First-principles data

According to DFT-LDA, a two-dimensional structure of tetragonal CuI₂O₂Sr₂ in I4/mmm (2 monolayers) (remark: doubtful) has an average DOS within approximately ±0.2 eV of the Fermi level of 0.152 states/eV per atom. According to DFT (PBEsol), the rhombohedral AlN₂Sc (101̄0) surface in R3̄m (4.4 Å thick layer) has a nearest-neighbor distance averaged over all atoms of 1.931 Å, a film thickness (nucleus to nucleus) of 3.943 Å and a shortest interatomic distance of 1.775 Å. According to DFT (PBEsol), Al substituting for Si (site 4 of 4) in TiTaSi4 in C2 (1 in 20) has an average DOS within approximately ±0.4 eV of the Fermi level of 0.380 states/eV per atom. According to HSE06 hybrid DFT, the (010) surface of AgBiO2 in C2/m (7.1 Å film) has an ionisation energy of 5.60 eV.